Sr3Y2Ge3O12 garnet | HSE06 | calculated smallest valence-to-conduction band separation at the same k-point: 5.05 eV | calculated band gap with SOC: 5.05 eV
intermetallic V2CrMn3 (P4/mmm) | r2SCAN | L* (CIELAB colour): 74 | CIELAB a*: 6 | CIE b*: 3 | chroma in the CIE L*a*b* colour space: 6
TlCu2Br2Cl (Cmcm) | r2SCAN+rVV10 | 6s-projected electron count per Tl site in the occupied bands: 2.0 | normalized first moment of the occupied Tl 6s projected density of states about the VBM: -4.71 eV | 6p-projected electron count per Tl site in the occupied bands: 0.8 | 3d-projected electron count per Cu site in the occupied bands: 9.8 | normalized first moment of the occupied Cu 3d projected density of states about the VBM: -1.06 eV | 4p-projected electron count per Br site in the occupied bands: 5.4
CaMn8O16 (calcium manganese oxide) (Pc) | r2SCAN+U | b-axis hole mass mh,b: 2.2 m₀